With r2SCAN+rVV10, we obtain for the 121Sb Mössbauer spectrum of U3Sb4 (I-43d) an isomer shift (IS) at the Sb site relative to InSb of 0.56 mm/s, a signed quadrupole coupling constant (QCC) of Sb of -2.47 mm/s, an electric field gradient (EFG) V_zz at antimony nuclei of 5.64 ×10²¹ V/m² and an EFG asymmetry parameter η at the Sb site of 0.23.
Calculations on the 121Sb Mössbauer effect in La12Co5Sb (Immm) with r2SCAN meta-GGA yield an isomer shift (IS) at the Sb site relative to InSb of 1.06 mm/s, a signed quadrupole coupling constant (QCC) of Sb of 2.31 mm/s, an electric field gradient (EFG) V_zz at antimony nuclei of -5.26 ×10²¹ V/m² and an EFG asymmetry parameter η at the Sb site of 0.03.